Simulation summary

At the HSE level, Hg2CaSr3Ge2 [P-4m2] shows a volume of 29.0 Å³ per atom.

At the PET-OMat-S (machine-learned potential) level, MoTiSi3C5 [P3m1] shows a volume of 11.5 Å³ per atom.

According to rSCAN, KNa2Sb [Fm-3m] has a volume of 28.9 Å³ per atom.

At the LDA level, Au2Ga2S3Se [P3m1] (at 3 GPa) shows a volume of 21.4 Å³ per atom.